1. reaction Ir(EtCp)(chd)* → Ir(cyclo[CH2CHCHCHCHCH])(EtCp)* + H* on Ir(100), chd: 1,3-cyclohexadiene: rev-vdW-DF2 (remark: this method missed its lab check; an adsorbed state has a lower form, perhaps behind a barrier) forward activation barrier from the adsorbed reactant 0.73 eV
2. *BHCl$_2$ → *BCl$_2$ + *H over Rh(100): RPBE//rev-vdW-DF2 (remark: the saddle is mainly another motion than the bond's breaking; further bonds break past the saddle) forward activation barrier from the adsorbed reactant 0.00 eV, E$_{TS}$ relative to the gas-phase reactant -0.92 eV
3. the reaction Mo((CH3)3CN)2(N(CH3)2)2* → Mo(CH3C(CH2)(CH3)N)((CH3)3CN)(N(CH3)2)2* + H* on Mo(110) precovered with 9.1 CO per nm², 1.75 nm² cell: rev-vdW-DF2 (remark: this method missed its lab check on clean surfaces' barriers; the barrier may be far too high, as the path may not begin at the reactant's lowest pose) forward activation barrier from the adsorbed reactant 1.64 eV, E$_{TS}$ relative to the gas-phase reactant 0.41 eV
4. the reaction HCOOH* → CHOH* + O* on Ru(0001) precovered with 11.8 F per nm², 1.02 nm² cell: optB88-vdW//rev-vdW-DF2 (remark: the same calculation in rev-vdW-DF2 missed its lab check on clean surfaces' barriers) forward activation barrier from the adsorbed reactant 1.82 eV, activation barrier for the back reaction starting from separately adsorbed products 0.52 eV, E$_{TS}$ relative to the gas-phase reactant 0.40 eV, E$_{TS}$(covered) − E$_{TS}$(clean), both relative to the gas phase 0.64 eV